Relaxed structures from a DFT study of these cases:
- an O vacancy with added NH near the interface of SiO2 on Si0.75Ge0.25(001) strained to Si
- an O vacancy near the interface of SiO2 on Si0.75Ge0.25(001) strained to Si

They can include metastable forms and reference structures, such as a clean host or a free molecule. Learned potentials proposed many of the starting structures, and made any amorphous part.

A periodic cell (Ge20H7NO68Si113), relaxed in r2SCAN:
209
Lattice="10.8886 0 0 0 10.8886 0 0.5327 0.1803 30.2467" pbc="T T T"
O 8.343 2.7 0.246
O 2.831 8.188 0.156
Si 4.407 4.118 0.629
Si 1.672 7.095 0.604
Si 3.949 9.312 0.634
Si 1.295 1.271 0.709
Si 9.155 9.1 0.744
Si 7.259 1.562 0.76
Si 9.459 3.77 0.834
Si 7.467 7.372 0.76
Si 2.824 5.408 1.854
Si 5.594 8.194 1.944
Si 2.834 0.027 1.974
Si 5.689 2.766 2.045
Si 8.335 5.515 1.965
Si 0.107 8.196 1.968
Si 8.299 10.843 2.094
Si 0.059 2.596 2.178
Si 4.226 1.393 3.322
Si 1.513 4.057 3.322
Si 4.219 6.765 3.265
Si 7.01 4.14 3.395
Si 9.713 6.795 3.376
Si 1.481 9.541 3.35
Si 6.864 9.54 3.41
Si 9.623 1.266 3.52
Si 2.887 2.742 4.712
Ge 5.547 5.433 4.75
Si 2.882 8.157 4.66
Si 8.309 8.174 4.712
Si 8.32 2.743 4.781
Ge 0.15 5.396 4.763
Ge 0.132 10.808 4.845
Ge 5.518 10.898 4.79
Ge 1.55 6.814 6.136
Si 4.167 9.485 6.145
Ge 1.529 1.38 6.157
Ge 6.941 1.394 6.179
Si 9.671 4.044 6.184
Si 4.204 4.055 6.158
Ge 6.96 6.826 6.151
Si 9.621 9.46 6.195
Si 2.88 5.415 7.543
Si 8.316 5.414 7.531
Si 11.014 8.133 7.535
Si 5.555 8.176 7.535
Si 2.854 10.854 7.537
Si 0.134 2.709 7.565
Si 5.56 2.737 7.558
Si 8.3 10.867 7.55
Si 4.193 1.359 8.879
Si 9.642 1.351 8.922
Si 1.522 4.046 8.909
Si 6.961 4.066 8.909
Si 4.222 6.791 8.906
Si 9.668 6.772 8.894
Si 1.489 9.489 8.893
Si 6.926 9.518 8.906
Si 8.308 8.143 10.231
Si 2.889 2.71 10.286
Si 8.309 2.731 10.305
Ge 5.586 5.413 10.311
Ge 11.018 5.386 10.294
Si 2.86 8.148 10.261
Ge 10.999 10.837 10.296
Ge 5.53 10.891 10.283
Ge 1.536 1.332 11.691
Ge 6.884 1.417 11.716
Si 4.225 4.038 11.712
Si 9.669 4.045 11.725
Ge 1.537 6.768 11.704
Ge 7.002 6.805 11.714
Si 4.179 9.495 11.659
Si 9.607 9.455 11.658
Si 10.948 8.082 13.028
Si 5.575 8.201 13.013
Si 8.223 10.818 12.976
Si 11.058 2.7 13.065
Si 2.931 5.397 13.107
Si 8.35 5.41 13.132
Si 2.839 10.784 13.092
Si 5.515 2.753 13.202
Si 9.596 1.282 14.246
Si 4.299 6.854 14.409
Si 1.415 9.377 14.381
Si 6.899 9.521 14.427
Si 4.144 1.263 14.485
Si 1.568 4.025 14.451
Si 6.959 4.152 14.541
Si 9.687 6.785 14.534
Si 10.898 10.78 15.599
Si 8.374 2.663 15.694
Si 2.846 8.102 15.749
Si 8.357 8.295 15.791
Si 2.953 2.714 15.902
Ge 11.151 5.413 15.875
Ge 5.865 5.851 15.915
Ge 5.593 10.903 15.899
O 1.05 0.985 16.257
O 4.347 3.422 16.357
Si 10.04 3.654 17.004
Si 3.979 9.605 17.104
Si 9.423 9.852 17.132
Si 7.254 1.235 17.159
Si 1.931 6.508 17.221
O 2.286 2.633 17.449
Si 4.606 4.656 17.418
Si 0.764 2.049 17.461
Ge 7.04 7.317 17.502
O 8.34 10.983 17.69
H 3.028 10.536 17.778
N 3.156 5.482 17.94
O 6.67 2.176 18.379
H 9.562 4.012 18.352
O 10.016 9.015 18.422
O 1.137 7.225 18.464
Si 5.401 8.623 18.619
O 11.18 1.218 18.769
Si 6.168 3.641 18.938
H 2.829 5.176 18.855
O 7.49 4.593 19.17
O 9.622 6.465 19.222
Si 10.664 7.72 19.171
Si 8.023 6.127 19.388
O 5.983 9.927 19.454
O 4.867 7.575 19.782
Si 10.849 1.299 20.348
O 5.502 3.388 20.39
O 9.257 1.211 20.691
O 11.084 8.211 20.657
O 4.657 0.91 20.876
O 0.532 2.712 20.865
Si 5.619 10.508 20.924
O 7.747 6.453 20.971
O 0.652 10.875 21.015
O 3.093 2.93 21.306
Si 4.619 2.452 21.36
Si 4.588 7.76 21.373
O 1.578 5.056 21.551
Si 10.903 9.503 21.61
O 6.987 10.97 21.626
O 3.063 7.314 21.672
O 4.86 9.32 21.74
Si 8.559 0.28 21.833
Si 1.637 3.431 21.791
O 9.305 9.731 21.806
O 5.546 6.817 22.264
Si 7.036 6.208 22.41
Si 2.329 6.138 22.502
O 5.246 2.609 22.844
O 6.988 4.633 22.817
O 0.729 9.239 23.024
O 8.777 0.957 23.276
O 1.276 3.012 23.303
O 3.449 5.281 23.301
O 1.345 6.763 23.608
O 7.765 7.012 23.611
Si 6.208 3.548 23.747
H 1.782 3.365 24.043
Si 0.679 8.119 24.182
O 7.197 2.585 24.584
O 10.061 7.771 24.568
Si 8.085 1.234 24.703
O 5.317 4.363 24.829
Si 3.906 5.138 24.839
Si 8.608 7.252 24.968
O 7.176 10.835 25.136
O 2.73 4.232 25.508
O 4.05 6.584 25.532
O 1.439 8.672 25.475
O 9.293 1.483 25.747
O 8.72 5.84 25.77
O 7.966 8.404 25.915
O 5.443 8.841 25.923
Si 6.879 9.585 26.14
H 2.875 10.643 26.148
O 0.756 2.707 26.373
Si 4.553 7.67 26.629
Si 2.178 9.464 26.672
Si 2.033 3.591 26.822
Si 10.155 2.255 26.867
O 9.37 3.632 27.231
Si 8.976 5.209 27.241
O 3.267 8.407 27.286
O 3.122 2.647 27.546
O 5.301 4.167 27.634
O 6.913 10.206 27.641
O 5.419 6.844 27.733
O 1.628 4.806 27.796
O 1.091 9.953 27.771
O 10.186 6.053 27.942
O 5.363 1.461 27.969
O 10.357 1.193 28.082
O 7.61 5.369 28.081
Si 4.569 2.842 28.236
Si 6.024 5.46 28.324
Si 6.15 0.25 28.72
Si 0.589 5.543 28.789
Si 11.027 10.774 28.79
O 9.92 9.758 29.411
O 1.396 6.74 29.514
O 5.106 10.208 29.541
H 7.714 7.324 29.571
O 7.225 0.951 29.694
O 4.414 3.141 29.822
O 10.933 4.457 29.846
O 5.749 5.387 29.927
H 2.364 2.404 29.981
O 0.973 0.351 30.089

A periodic cell (Ge20H7NO68Si113), relaxed in r2SCAN:
209
Lattice="10.8886 0 0 0 10.8886 0 0.5327 0.1803 30.2467" pbc="T T T"
O 8.338 2.714 0.247
O 2.826 8.201 0.153
Si 4.413 4.121 0.637
Si 1.668 7.106 0.596
Si 3.947 9.324 0.63
Si 1.292 1.284 0.709
Si 9.152 9.108 0.746
Si 7.26 1.571 0.761
Si 9.453 3.783 0.836
Si 7.463 7.382 0.758
Si 2.823 5.42 1.846
Si 5.592 8.207 1.941
Si 2.837 0.044 1.969
Si 8.332 5.529 1.966
Si 0.106 8.207 1.965
Si 5.693 2.774 2.052
Si 8.3 10.854 2.094
Si 0.058 2.612 2.177
Si 4.226 1.408 3.323
Si 1.512 4.075 3.318
Si 4.215 6.78 3.258
Si 1.48 9.558 3.341
Si 7.011 4.155 3.395
Si 9.711 6.81 3.374
Si 6.862 9.555 3.407
Si 9.623 1.281 3.518
Si 2.887 2.764 4.709
Ge 5.544 5.45 4.742
Si 2.88 8.176 4.651
Si 8.307 8.191 4.708
Si 8.321 2.76 4.778
Ge 0.15 5.415 4.759
Ge 0.134 10.824 4.839
Ge 5.518 10.915 4.788
Ge 1.53 1.398 6.148
Ge 1.546 6.839 6.128
Ge 6.955 6.843 6.143
Si 4.163 9.503 6.138
Ge 6.94 1.414 6.174
Si 4.202 4.081 6.154
Si 9.672 4.062 6.177
Si 9.62 9.48 6.189
Si 5.558 2.76 7.55
Si 8.313 5.432 7.52
Si 2.879 5.45 7.537
Si 5.553 8.196 7.525
Si 11.014 8.156 7.531
Si 2.853 10.876 7.53
Si 8.302 10.889 7.543
Si 0.137 2.728 7.555
Si 4.194 1.382 8.871
Si 9.648 1.372 8.914
Si 1.525 4.072 8.89
Si 6.959 4.086 8.9
Si 4.213 6.833 8.908
Si 9.661 6.793 8.881
Si 1.486 9.518 8.888
Si 6.925 9.537 8.891
Si 8.302 8.165 10.217
Si 2.891 2.742 10.268
Si 8.31 2.747 10.292
Ge 5.58 5.441 10.29
Ge 11.014 5.403 10.269
Si 2.858 8.202 10.274
Ge 5.533 10.909 10.269
Ge 11.003 10.864 10.297
Si 9.601 9.475 11.644
Ge 1.541 1.379 11.68
Ge 6.9 1.415 11.702
Si 4.228 4.068 11.693
Si 9.669 4.063 11.704
Ge 1.521 6.792 11.672
Ge 6.982 6.836 11.696
Si 4.173 9.567 11.684
Si 10.941 8.103 13.003
Si 5.562 8.236 13.004
Si 8.229 10.823 12.99
Si 11.049 2.722 13.058
Si 2.919 5.431 13.068
Si 8.345 5.433 13.087
Si 2.866 10.91 13.131
Si 5.546 2.781 13.16
Si 9.613 1.287 14.254
Si 1.426 9.433 14.303
Si 1.566 4.066 14.42
Si 4.274 6.881 14.377
Si 6.883 9.53 14.436
Si 6.992 4.135 14.494
Si 9.65 6.8 14.494
Si 4.188 1.424 14.561
Si 10.902 10.741 15.585
Si 8.385 2.658 15.703
Si 2.805 8.16 15.692
Ge 11.098 5.428 15.822
Ge 5.783 5.729 15.838
Si 8.272 8.211 15.807
Ge 5.578 10.922 15.913
Si 3.043 2.982 15.954
O 1.078 0.876 16.299
Si 10.097 3.62 16.979
Si 4.246 4.592 17.107
Si 1.805 6.609 17.14
Si 3.956 9.606 17.097
Si 9.417 9.752 17.094
Si 7.307 1.167 17.151
Si 0.826 1.999 17.439
O 2.339 2.599 17.446
Ge 6.939 7.172 17.506
O 8.373 10.907 17.634
N 3.056 5.633 17.805
H 3.026 10.529 17.806
H 9.672 3.984 18.343
O 5.072 3.941 18.355
O 1.085 7.288 18.438
O 9.956 8.996 18.449
O 6.855 1.992 18.485
Si 5.341 8.562 18.616
O 11.212 1.211 18.763
H 3.044 5.621 18.82
Si 6.371 3.393 19.128
O 7.589 4.471 19.167
O 9.598 6.436 19.211
Si 10.616 7.71 19.188
Si 8.019 6.034 19.389
O 5.934 9.862 19.456
O 4.771 7.54 19.785
Si 10.939 1.261 20.351
O 5.889 3.12 20.632
O 9.351 1.217 20.725
O 11.036 8.165 20.682
O 0.702 2.634 20.871
O 4.654 0.814 21.017
O 7.74 6.342 20.975
Si 5.651 10.434 20.95
O 0.715 10.806 20.985
O 3.29 3.017 21.222
Si 4.582 7.699 21.393
Si 4.737 2.368 21.471
O 1.62 5.003 21.599
Si 10.941 9.472 21.63
O 7.051 10.931 21.557
O 3.051 7.301 21.734
Si 8.603 0.296 21.843
Si 1.807 3.38 21.771
O 4.955 9.227 21.793
O 9.362 9.756 21.886
O 5.528 6.696 22.226
Si 7.026 6.128 22.42
Si 2.336 6.102 22.552
O 6.999 4.57 22.882
O 5.21 2.552 23.012
O 0.796 9.192 23.028
O 8.73 1.016 23.276
O 1.54 2.862 23.274
O 3.471 5.271 23.351
O 7.725 6.986 23.603
O 1.328 6.708 23.65
Si 6.208 3.523 23.846
H 1.993 3.264 24.023
Si 0.671 8.082 24.192
O 10.027 7.776 24.507
Si 8.089 1.23 24.735
O 7.2 2.583 24.705
O 5.343 4.396 24.902
Si 3.918 5.143 24.889
Si 8.591 7.237 24.946
O 7.192 10.813 25.139
O 2.75 4.218 25.54
O 1.386 8.616 25.52
O 4.031 6.597 25.569
O 9.321 1.448 25.758
O 8.733 5.829 25.75
O 7.956 8.379 25.913
O 5.439 8.846 25.946
Si 6.884 9.573 26.149
H 2.828 10.618 26.085
O 0.76 2.703 26.386
Si 4.544 7.683 26.658
Si 2.151 9.456 26.669
Si 2.034 3.583 26.844
Si 10.158 2.25 26.877
O 9.361 3.626 27.22
Si 8.973 5.205 27.227
O 3.259 8.431 27.304
O 3.116 2.636 27.576
O 6.928 10.206 27.646
O 5.286 4.174 27.653
O 1.628 4.804 27.809
O 5.407 6.854 27.762
O 1.088 9.976 27.776
O 10.183 6.049 27.931
O 5.372 1.466 27.971
O 10.354 1.21 28.11
O 7.604 5.375 28.06
Si 4.568 2.839 28.252
Si 6.022 5.464 28.332
Si 6.158 0.253 28.719
Si 0.584 5.551 28.787
Si 11.025 10.785 28.802
O 9.917 9.764 29.413
O 1.388 6.754 29.507
O 5.11 10.213 29.536
H 7.714 7.331 29.569
O 7.228 0.955 29.698
O 4.422 3.134 29.84
O 10.926 4.472 29.85
O 5.767 5.383 29.938
H 2.347 2.413 29.971
O 0.969 0.351 30.106

A periodic cell (Ge20H7NO68Si113), relaxed in HSE06:
209
Lattice="10.8886 0 0 0 10.8886 0 0.5327 0.1803 30.2467" pbc="T T T"
O 2.83 8.191 0.177
O 8.332 2.712 0.274
Si 4.417 4.124 0.643
Si 1.673 7.096 0.613
Si 3.947 9.314 0.649
Si 1.293 1.27 0.719
Si 7.256 1.566 0.776
Si 7.47 7.378 0.784
Si 9.159 9.107 0.761
Si 9.449 3.777 0.857
Si 2.831 5.419 1.862
Si 2.828 0.028 1.984
Si 8.331 5.522 1.986
Si 0.107 8.198 1.976
Si 5.594 8.201 1.956
Si 5.686 2.768 2.058
Si 8.299 10.849 2.103
Si 0.06 2.602 2.183
Si 4.218 1.401 3.327
Si 1.515 4.067 3.32
Si 4.216 6.777 3.27
Si 7.005 4.146 3.403
Si 9.71 6.805 3.384
Si 1.478 9.545 3.353
Si 6.863 9.549 3.414
Si 9.622 1.277 3.524
Si 2.885 2.758 4.712
Ge 5.542 5.443 4.749
Si 2.88 8.17 4.659
Si 8.307 8.186 4.712
Si 8.319 2.755 4.78
Ge 0.152 5.407 4.76
Ge 0.13 10.816 4.844
Ge 5.514 10.91 4.789
Ge 1.527 1.393 6.15
Ge 1.544 6.831 6.131
Ge 6.953 6.838 6.146
Si 4.161 9.499 6.14
Ge 6.937 1.409 6.175
Si 4.198 4.075 6.158
Si 9.67 4.057 6.177
Si 9.615 9.474 6.192
Si 5.554 2.755 7.548
Si 2.877 5.443 7.538
Si 8.312 5.426 7.517
Si 5.549 8.193 7.524
Si 11.01 8.151 7.528
Si 2.851 10.87 7.529
Si 8.298 10.883 7.542
Si 11.02 2.723 7.553
Si 4.191 1.378 8.864
Si 9.642 1.369 8.908
Si 1.52 4.066 8.885
Si 6.957 4.08 8.893
Si 4.208 6.83 8.903
Si 9.656 6.788 8.875
Si 1.482 9.512 8.881
Si 6.921 9.532 8.886
Si 8.298 8.16 10.207
Si 2.887 2.737 10.258
Si 8.305 2.742 10.284
Ge 5.577 5.437 10.279
Ge 11.01 5.4 10.261
Si 2.853 8.198 10.266
Ge 5.53 10.906 10.262
Ge 10.998 10.859 10.286
Si 9.596 9.47 11.632
Ge 1.537 1.373 11.668
Ge 6.895 1.411 11.696
Si 4.222 4.063 11.679
Si 9.662 4.06 11.691
Ge 1.516 6.79 11.666
Ge 6.977 6.833 11.684
Si 4.165 9.565 11.672
Si 11.042 2.719 13.038
Si 10.934 8.105 12.993
Si 5.552 8.233 12.986
Si 8.227 10.814 12.977
Si 5.536 2.778 13.148
Si 2.917 5.426 13.052
Si 8.338 5.428 13.071
Si 2.86 10.904 13.119
Si 9.613 1.283 14.234
Si 1.422 9.433 14.294
Si 1.558 4.06 14.395
Si 4.267 6.878 14.358
Si 6.872 9.524 14.416
Si 4.178 1.42 14.545
Si 6.982 4.133 14.473
Si 9.637 6.799 14.474
Si 10.892 10.739 15.57
Si 8.377 2.651 15.669
Si 2.8 8.153 15.675
Ge 11.091 5.425 15.787
Ge 5.775 5.729 15.819
Si 8.25 8.2 15.787
Si 3.024 2.977 15.931
Ge 5.57 10.915 15.891
O 1.055 0.856 16.317
Si 10.082 3.62 16.939
Si 7.3 1.166 17.121
Si 4.232 4.586 17.078
Si 1.795 6.598 17.113
Si 3.952 9.598 17.081
Si 9.397 9.743 17.059
Si 0.807 2.005 17.427
O 2.318 2.603 17.418
Ge 6.926 7.165 17.498
O 8.364 10.903 17.598
N 3.043 5.624 17.779
H 3.022 10.522 17.781
O 5.067 3.938 18.32
H 9.643 4 18.293
O 6.85 2 18.447
O 1.064 7.272 18.405
O 9.942 8.979 18.403
Si 5.329 8.559 18.612
O 11.193 1.26 18.772
H 3.02 5.595 18.792
Si 6.357 3.39 19.102
O 7.573 4.467 19.159
O 9.585 6.436 19.203
Si 10.603 7.706 19.157
Si 8.011 6.025 19.386
O 5.915 9.859 19.449
O 4.762 7.543 19.783
Si 10.923 1.28 20.357
O 5.859 3.109 20.598
O 11.034 8.183 20.64
O 9.339 1.23 20.738
O 0.684 2.643 20.898
Si 5.64 10.431 20.942
O 4.642 0.806 21.009
O 7.74 6.325 20.972
O 0.7 10.817 20.967
O 3.272 3.005 21.229
Si 4.583 7.699 21.389
Si 4.723 2.36 21.455
O 7.043 10.926 21.54
O 1.619 5 21.622
Si 10.929 9.478 21.598
O 3.059 7.291 21.735
Si 8.592 0.288 21.835
Si 1.799 3.379 21.79
O 4.947 9.228 21.788
O 9.351 9.751 21.849
O 5.541 6.711 22.221
Si 7.031 6.127 22.418
Si 2.336 6.107 22.562
O 6.98 4.572 22.882
O 5.211 2.545 22.988
O 0.776 9.193 22.996
O 8.717 0.976 23.281
O 1.54 2.859 23.291
O 3.467 5.28 23.365
O 1.329 6.728 23.648
O 7.744 6.97 23.601
Si 6.196 3.513 23.834
H 1.98 3.268 24.04
Si 0.668 8.102 24.177
O 10.03 7.79 24.514
Si 8.081 1.222 24.735
O 7.195 2.573 24.68
O 5.323 4.361 24.899
Si 3.914 5.133 24.899
Si 8.598 7.243 24.947
O 7.183 10.819 25.165
O 1.391 8.662 25.486
O 2.736 4.225 25.552
O 4.052 6.581 25.578
O 9.317 1.462 25.746
O 8.751 5.844 25.762
O 7.949 8.385 25.902
O 5.437 8.838 25.968
H 2.845 10.631 26.118
Si 6.878 9.572 26.163
O 0.76 2.697 26.4
Si 4.541 7.673 26.668
Si 2.15 9.461 26.666
Si 10.153 2.248 26.873
Si 2.031 3.58 26.854
O 9.363 3.628 27.218
Si 8.979 5.207 27.232
O 3.242 8.414 27.289
O 3.123 2.643 27.578
O 5.303 4.164 27.665
O 6.916 10.201 27.661
O 1.619 4.789 27.829
O 5.394 6.844 27.778
O 1.078 9.966 27.77
O 10.186 6.04 27.949
O 5.363 1.461 28
O 10.34 1.193 28.094
O 7.605 5.384 28.055
Si 4.57 2.841 28.264
Si 6.027 5.46 28.34
Si 6.154 0.248 28.739
Si 0.582 5.54 28.807
Si 11.021 10.779 28.797
O 9.925 9.76 29.43
O 1.395 6.733 29.53
H 7.725 7.319 29.597
O 5.115 10.209 29.563
O 7.224 0.951 29.713
O 4.409 3.152 29.844
O 10.917 4.472 29.873
O 5.779 5.375 29.944
H 2.382 2.401 30.003
O 0.972 0.363 30.088
